First-principles data

DFT-PBEsol gives the band of the antisymmetric Si-C stretch of CH3 bonded to Si (mixed with the rock of CH3 bonded to Si; one mode per cell) at the reacting site after the step O-H* + SiMe3(NMe2) → O-SiMe3* + HNMe2 on α-cristobalite SiO2(101) with 2.4 OSiMe3 and 2.4 OH per nm² (1.6 nm² cell) (remark: not checked against measurements; one of several forms of this termination; the product may have lower forms; rough, from few k-points) an in-plane infrared intensity Ix + Iy per cell of 10 km/mol.

DFT-r2SCAN gives hexagonal WC (P-6m2) (WC-type, (11-22)[11-2-3] shear, other stress components relaxed) a lowest phonon frequency on a small supercell's q-grid at shear strain γ = 24.5% (zone-center acoustic modes omitted, negative for an unstable mode) of 3.32 THz.

DFT-r2SCAN predicts that an In atom (with a share of the trapped electrons; neighbours O at 2.09, 2.10, 2.21, 2.32 and 2.49 Å; nearest metal In at 2.89 Å; 4.07 Å from the defect) at interstitial H (charge -1; as a hydroxyl; nearest metals Zn at 2.6 Å, In at 2.7 Å, In at 3.0 Å, In at 3.1 Å and In at 3.1 Å) in amorphous In-Ga-Zn oxide (In:Ga:Zn = 2:1:1) (remark: not checked against measurements; a learned potential made the glass; metals trap two of the electrons, and in HSE06 such forms are almost never as stable as charge +1; includes a lasting rearrangement of the glass; without the cell's charged background, about 0.2 eV higher per unit of positive charge; with the core hole its sign may differ) has a ΔEB(In 1s, initial state) with respect to the pristine-film In average of 0.02 eV and an initial-state In 1s core-level binding energy shift relative to the same atom in the defect-free structure of 0.07 eV.

HSE06 on r²SCAN geometries gives an O atom (bonded to 3 In at 2.05 to 2.11 Å) in amorphous indium-gallium oxide (2:1 In:Ga) (quenched, defect-free, sample ID 3) (remark: such values missed their lab check; a learned potential made the glass) a C_Q(¹⁷O) of 5.08 MHz.